Computed values

Within PET-OMAD-S (machine-learned potential), ordered Ta0.5Nb0.5B2 (P6/mmm) (1 + 1 superlattice) is found to have an elastic modulus C44 of 223.6 GPa, a ν (Hill average) of 0.215, a speed of sound (longitudinal, polycrystalline) of 7.275 km s⁻¹, a transverse elastic wave velocity in the polycrystal of 4.383 km s⁻¹ and a Debye temperature from elastic wave velocities of 691.8 K. SnS2 (I-42d) was studied in r2SCAN, where its elastic modulus C44 equals 16.92 GPa, its ν (Hill average) equals 0.261, its speed of sound (longitudinal, polycrystalline) equals 2.701 km s⁻¹, its transverse elastic wave velocity in the polycrystal equals 1.537 km s⁻¹ and its Debye temperature from elastic wave velocities equals 166.0 K. Within PET-OMat-S (machine-learned potential), CaRhGeN (P4/nmm) is found to have an elastic modulus C44 of 52.48 GPa, a highest phonon frequency at q = 0 for the cell used in the calculation of 784.8 cm-1, a ν (Hill average) of 0.309, a speed of sound (longitudinal, polycrystalline) of 5.423 km s⁻¹, a transverse elastic wave velocity in the polycrystal of 2.849 km s⁻¹ and a Debye temperature from elastic wave velocities of 369.3 K. Within PET-OMat-S (machine-learned potential), InGa3N2As2 (P-4m2) is found to have an elastic modulus C44 of 38.37 GPa, a highest phonon frequency at q = 0 for the cell used in the calculation of 459.5 cm-1, a ν (Hill average) of 0.323, an empirically predicted hardness H_V of 5.330 GPa, a speed of sound (longitudinal, polycrystalline) of 4.840 km s⁻¹ and a transverse elastic wave velocity in the polycrystal of 2.476 km s⁻¹. 3R-WSe2 was studied in rVV10, where its elastic modulus C44 equals 13.75 GPa and its ν (Hill average) equals 0.238. BaInSnH (P3m1) was studied in SevenNet-l3i5 (machine-learned potential), where its elastic modulus C44 equals 14.30 GPa, its highest phonon frequency at q = 0 for the cell used in the calculation equals 1063 cm-1, its ν (Hill average) equals 0.326, its speed of sound (longitudinal, polycrystalline) equals 2.997 km s⁻¹, its transverse elastic wave velocity in the polycrystal equals 1.522 km s⁻¹ and its Debye temperature from elastic wave velocities equals 167.9 K. Within r2SCAN, InBiSe2 (R-3m) is found to have an elastic modulus C44 of 32.41 GPa, a ν (Hill average) of 0.253, a speed of sound (longitudinal, polycrystalline) of 3.124 km s⁻¹, a transverse elastic wave velocity in the polycrystal of 1.797 km s⁻¹ and a Debye temperature from elastic wave velocities of 194.0 K. Within SevenNet-0 (machine-learned potential), TiTaBi (P4/nmm) is found to have an elastic modulus C44 of 44.56 GPa, a highest phonon frequency at q = 0 for the cell used in the calculation of 179.9 cm-1, a ν (Hill average) of 0.348, a speed of sound (longitudinal, polycrystalline) of 3.634 km s⁻¹, a transverse elastic wave velocity in the polycrystal of 1.755 km s⁻¹ and a Debye temperature from elastic wave velocities of 216.2 K. Pt3Cu2 (R-3m) was studied in MACE-MPA-0 (machine-learned potential), where its elastic modulus C44 equals 46.58 GPa, its highest phonon frequency at q = 0 for the cell used in the calculation equals 242.3 cm-1, its ν (Hill average) equals 0.358, its speed of sound (longitudinal, polycrystalline) equals 4.257 km s⁻¹, its transverse elastic wave velocity in the polycrystal equals 2.003 km s⁻¹ and its Debye temperature from elastic wave velocities equals 275.6 K. SrNi2GaSi (P4/nmm) was studied in SevenNet-0 (machine-learned potential), where its elastic modulus C44 equals 28.68 GPa, its highest phonon frequency at q = 0 for the cell used in the calculation equals 285.8 cm-1, its ν (Hill average) equals 0.367, its speed of sound (longitudinal, polycrystalline) equals 4.441 km s⁻¹, its transverse elastic wave velocity in the polycrystal equals 2.038 km s⁻¹ and its Debye temperature from elastic wave velocities equals 264.8 K. Within MACE-MPA-0 (machine-learned potential), WPtCu (P4/nmm) is found to have an elastic modulus C44 of 72.57 GPa, a ν (Hill average) of 0.333, a speed of sound (longitudinal, polycrystalline) of 4.228 km s⁻¹, a transverse elastic wave velocity in the polycrystal of 2.117 km s⁻¹ and a Debye temperature from elastic wave velocities of 288.6 K. Within PET-OMat-S (machine-learned potential), HfNiAuAl (P-3m1) is found to have an elastic modulus C44 of 60.30 GPa, a highest phonon frequency at q = 0 for the cell used in the calculation of 308.1 cm-1, a ν (Hill average) of 0.320, a speed of sound (longitudinal, polycrystalline) of 4.365 km s⁻¹, a transverse elastic wave velocity in the polycrystal of 2.245 km s⁻¹ and a Debye temperature from elastic wave velocities of 294.0 K.